First-principles data

formula, symmetry, case, functional, remark, result
perovskite SrTiO3 with 1 Mg and 2 Ta both substituting for Ti per 4 formula units, -, "space group P-1, lowest-energy configuration sampled, fully relaxed at zero pressure", DD-PBE0 on r²SCAN+rVV10 geometries, not checked against measurements; its symmetry isn't settled, computed band gap 3.51 eV
decomposition of AlH(CH3)2* to Al(CH3)2* + H* over Al/Ni-terminated NiAl(110) in the presence of coadsorbed CO (8.5 nm⁻²), -, slab area 0.94 × 10⁻¹⁴ cm² per cell, optB88-vdW//rev-vdW-DF2, the same calculation in rev-vdW-DF2 missed its lab check on clean surfaces' barriers; any barrier to entering the layer is left out, energy of the transition state relative to the gas-phase reactant -0.75 eV
Al(CH3CH(CH2)CH3)2Cl adsorbed on Al-terminated θ-CuAl2(001), -, -, optB88-vdW//rev-vdW-DF2, the same calculation in rev-vdW-DF2 missed its lab check on binding energies, harmonic free energy of adsorption at 10 Pa (200 °C) -0.33 eV; harmonic free energy of adsorption at 10 Pa (300 °C) -0.04 eV; harmonic free energy of adsorption at 10 Pa (400 °C) 0.24 eV
AlN(10-10) surface passivated with one fluorine atom on every top-layer aluminum and one hydrogen atom on every top-layer nitrogen, -, "etch step *Al + *NH + HCl(g) + H2O(g) → *Al-Cl + *NH-H + H2O(g) (HCl splitting its H-Cl bond over Al and NH, with H2O as the proton's relay), simulation box with 0.93 nm² in-plane area", rev-vdW-DF2//r²SCAN+rVV10, not checked against measurements, "co-adsorption energy of both molecules before reaction (negative if bound) -0.98 eV; reaction energy (from the separated reactants to the separated products) 1.64 eV; reaction energy (from the separated reactants to the adsorbed products, before desorption) 1.05 eV"
dimer-reconstructed Si(100)-(2×1) surface with each dimer atom capped by one H, -, "etch step F2(g) → 2 F (together on a further Si), with the surface's Si-Si and Si-H parted (the first reaction of F2 near the Si-Si dimer bond of (*Si)2(*SiH)SiF), periodic surface cell, 1.18 nm² in area", HSE06-D3(BJ)//r²SCAN+rVV10, not checked against measurements; other bonds change too, reaction energy (from the separated reactants to the product) -7.29 eV
GaSb-I, -, "Mo(i) center, best-case growth conditions for incorporation, μ_Mo = -0.13 eV with the elemental standard state as zero", r²SCAN+rVV10 with HSE06 band edges, an unsure finite-size correction; a lower state may be missing; not checked against measurements, formation energy with Fermi level at valence band top (charge +2) 3.07 eV; formation energy with Fermi level at valence band top (charge +1) 3.14 eV; formation energy with Fermi level at valence band top (charge 0) 3.52 eV; formation energy with Fermi level at valence band top (charge -1) 4.74 eV; formation energy with Fermi level in mid gap 3.52 eV
bare Ru(0001), -, "isopropoxodimethylaluminium adsorbed on a full inhibitor layer of (dimethylamino)trimethylsilane (bound by SiMe3(NMe2) → SiC5H14N* + ½ H2; 1.9 per nm²), less one molecule per cell,, 1.57 nm² cell", r²SCAN+rVV10, -, shortest distance from the molecule's C to the surface's Ru 2.24 Å; shortest distance from the molecule's Al to the surface's Ru 2.57 Å; height of the precursor's Al above the undisturbed layer's top heavy atom -2.5 Å; net Bader charge of the adsorbed molecule 0.21 e
bixbyite In2O3, Ia-3, H(i) center, HSE06 + a hydrogenic model with r²SCAN's band mass, a lower state may be missing; the host's gap may be too narrow, transition level above valence band (+1/0) 2.58 eV; transition level below conduction band (+1/0) 0.03 eV
tetragonal (P42/nmc) ZrO2 with La on 12.5% of the cation sites and compensating vacancies on 3.12% of the O sites, -, "clamped to the polar phase's (111) plane at +2% biaxial strain, in its own lowest orientation, one quasi-random Zr28La4O62 cell", PBEsol, "not checked against measurements; the tetragonal cell is distorted, and is tetragonal only on average", shortest edge of the pseudocubic cell 5.187 Å; middle edge of the pseudocubic cell 5.194 Å; longest edge of the pseudocubic cell 5.253 Å
amorphous SiO2 with 4.1 OH per nm², -, "Si3H8 adsorbed, 1.45 nm² cell", ωB97M-V//r²SCAN+rVV10, not checked against measurements; one patch of a glass that a learned potential made; the slab has a lower form, molecular adsorption energy (negative if bound) -0.73 eV
C6H5NH2···Si(OCH3)(OSiH3)3 reactant complex on the gas-phase pathway to CH3OH + Si(OSiH3)3(NHC6H5), -, singlet; second reactant: a molecular model of a methoxy group; surface modeled: silica, PW6B95-D3(BJ)//ωB97X-D3(BJ), not checked against measurements, enthalpy at 298 K relative to the separated reactants -33.6 kJ/mol
S substituting for Ti at the coincidence interface of C54 TiSi2(001) with Ru(0001), -, "one solute atom per 0.79 nm², matched at 1:3 surface cells, rotated by 29.9°, Ru strained by 2% and 1.4%, with a the shortest axis and c the longest", RPBE, "the same calculation in r2SCAN missed its lab check; an idealized interface, with no sites tried inside the Ru; the conductor would break within itself first", Rice-Wang change in the work of separation per solute atom (negative if embrittling) (solute on the Ru fracture surface) -3.99 eV
random zinc-blende GaAs0.917Bi0.083 alloy, -, -, r2SCAN, -, lattice constant a 5.723 Å; mean As-Ga bond length 2.463 Å; mean Bi-Ga bond length 2.657 Å
gaseous ZrS2, -, name: zirconium disulfide, ωB97M-V without VV10//ωB97X-D3(BJ), -, dipole moment 7.21 D
an isolated pair of neutral He and Re atoms, -, "lowest electronic state found, relative to the separate atoms", scalar-relativistic MP2, "not checked against measurements; lacks spin-orbit coupling, which matters here", interaction energy (3.25 Å apart) 0.034 eV
Ga2O3, C2/m, "β-Ga2O3 structure, b < c < a, β = 104°, uniaxial compression along [010], all other stress components relaxed", r2SCAN, past the first instability in r2SCAN, volume change (at 12% compressive strain) -6.2 %; volume change (at 14% compressive strain) -7.2 %; volume change (at 16% compressive strain) -8.5 %; volume change (at 18% compressive strain) -9.7 %; volume change (at 20% compressive strain) -11.0 %; volume change (at 22% compressive strain) -12.3 %
a-InGaZnO (In:Ga:Zn = 2:1:1), -, "O atom (bonded to 2 In and 1 Ga; to 2 In and 2 Ga without the defect; 3.26 Å from the defect) at an O vacancy (charge 0; the missing O was bonded to 1 In, 1 Ga and 1 Zn; nearest metals Zn at 1.5 Å, Ga at 1.7 Å, In at 2.1 Å, Ga at 2.9 Å and Zn at 3.5 Å)", r2SCAN, such values missed their lab check; a learned potential made the glass, quadrupole coupling C_Q of ¹⁷O -4.08 MHz; field-gradient asymmetry η 0.87
the gas-phase dissociation Rh(thd)(CO) → Rh(thd) + CO, -, "thd: 2,2,6,6-tetramethyl-3,5-heptanedionato", r²SCAN-D4//ωB97X-D3(BJ), not checked against measurements; a ground state's spin is unsure, bond dissociation energy at 0 K 2.72 eV
isolated neutral Na–Nb atom pair, -, "lowest state identified, spin-unrestricted SCF", scalar-relativistic r²SCAN, -, expectation value of S² (0.5 Å apart) 2.01; expectation value of S² (0.6 Å apart) 0.00; expectation value of S² (0.7 Å apart) 0.00; expectation value of S² (0.8 Å apart) 0.00; expectation value of S² (0.9 Å apart) 0.00; expectation value of S² (1 Å apart) 0.00
MoO(OH)Br2 on the Si-terminated (110) surface of Mo3Si, -, -, rev-vdW-DF2, -, net Bader charge on the adsorbate -2.15 e; work function change on adsorption (one adsorbate per 1.35 nm²) 0.17 eV; highest harmonic wavenumber of the adsorbate 3386 cm-1
wurtzite GaN, -, "Sc(Ga)-H(i), net magnetization 1 μB (q = 0), 0 μB (q = -1)", HSE06 + one-dimensional multiphonon theory, "one charge is never the lowest (negative U); the pair isn't bound at some charges; from an extrapolated curve; other routes probably dominate; such values missed their lab check badly, and real capture can be far faster", direct multiphonon capture cross-section at 300 K (hole capture at charge -1) 2.1e-16 cm²; direct multiphonon capture cross-section at 150 K (hole capture at charge -1) 2.3e-16 cm²; direct multiphonon capture cross-section at 450 K (hole capture at charge -1) 3e-16 cm²; direct multiphonon capture coefficient at 300 K (hole capture at charge -1) 2.1e-09 cm³/s; activation energy of the capture cross-section near 300 K (hole capture at charge -1) 0.01 eV
amorphous oxide of In and Zn in the atomic ratio 5:1, -, "In atom (bonded to 5 O; 3.58 Å from the defect) at an O vacancy holding one H (charge +1; as H on metal; the missing O was bonded to 1 In and 2 Zn; nearest metals In at 1.8 Å, Zn at 2.1 Å, Zn at 2.7 Å, In at 3.6 Å and In at 3.6 Å)", HSE06 on r²SCAN geometries, "such values missed their lab check, which had only other elements; a learned potential made the glass", quadrupole coupling C_Q of ¹¹⁵In -70 MHz
beta-Si3N4, P63/m, "Pt(Si) center, charge +1, spin 1/2, about Cs symmetry, nucleus: Pt with 4 N at 1.84 to 2.00 Å, part of the defect and with the most spin", PBEsol on HSE06 geometries, "transition-metal guests' couplings missed their lab check; much of the isotropic part may be the PAW potential's error; the orbital term is left out, and may be large", isotropic ¹⁹⁵Pt hyperfine coupling a -473 MHz
an isolated pair of neutral Mo and In atoms, -, "lowest electronic state found, relative to the separate atoms", scalar-relativistic ωB97M-V, not checked against measurements, interaction energy (1.4 Å apart) 45.90 eV; interaction energy (1.5 Å apart) 31.06 eV; interaction energy (1.6 Å apart) 20.68 eV; interaction energy (1.8 Å apart) 8.931 eV; interaction energy (2 Å apart) 3.699 eV; interaction energy (2.2 Å apart) 1.061 eV